DFT results

With PBEsol, we obtain for ReMoO6 [P4mm] (remark: doubtful) a density of states N(E) averaged over approximately E_F ± 0.4 eV of 0.160 states/eV per atom. Calculations on NiMoAl10 [P312] (-1.5% biaxial strain in the (0001) plane, other dimensions held) with rSCAN yield a density of states N(E) averaged over approximately E_F ± 0.4 eV of 0.466 states/eV per atom. Calculations on Ta4WMo3N8 [C2/m] (+0.75% biaxial strain in the (010) plane) with LDA yield a density of states N(E) averaged over approximately E_F ± 0.4 eV of 0.407 states/eV per atom. With PBEsol, we obtain for Re4As6S3 [R3m] (-2% uniaxial strain along [11-20]) (remark: doubtful) a density of states N(E) averaged over approximately E_F ± 0.4 eV of 0.092 states/eV per atom. With rSCAN, we obtain for orthorhombic Co4NiSi10 [Immm] a density of states N(E) averaged over approximately E_F ± 0.4 eV of 0.272 states/eV per atom. Calculations on trigonal In3B3N4P2 [P3m1] with vdW-DF-cx yield a density of states N(E) averaged over approximately E_F ± 0.4 eV of 0.282 states/eV per atom. Calculations on rhombohedral NbMoGa10 [R-3] (fixed NbMoAl10 cell) with PBEsol yield a density of states N(E) averaged over approximately E_F ± 0.4 eV of 0.245 states/eV per atom. Calculations on orthorhombic TiNiSi [Pnma] (+2% (001) biaxial strain, out-of-plane dimension fixed) with r²SCAN yield a density of states N(E) averaged over approximately E_F ± 0.4 eV of 0.502 states/eV per atom.